Calculated properties

formula; system; method; remark; result
amorphous InGaZnO4 quenched at 3 K/ps; "O atom (bonded to 2 In and 2 Zn; 3.95 Å from the defect) at interstitial H (charge -1; as a hydroxyl; nearest metals Ga at 2.4 Å, In at 2.5 Å, In at 2.8 Å, In at 3.2 Å and Zn at 3.3 Å)"; r²SCAN; "such values missed their lab check; a learned potential made the glass; it may ionize in a larger cell; metals trap two of the electrons, and in HSE06 such forms are almost never as stable as charge +1; includes a lasting rearrangement of the glass"; "¹⁷O quadrupole coupling constant (C_Q) 1.23 MHz; asymmetry η_Q of the quadrupole coupling tensor 0.60"
amorphous oxide with a metal composition of In:Ga:Zn = 5:1:6; O atom (bonded to 1 Ga and 2 Zn at 1.81 to 1.93 Å), defect-free, quenched sample 1; HSE06 on r²SCAN geometries; "such values missed their lab check; a learned potential made the glass; the sign means little, as η is near 1"; ¹⁷O quadrupole coupling constant (C_Q) -5.03 MHz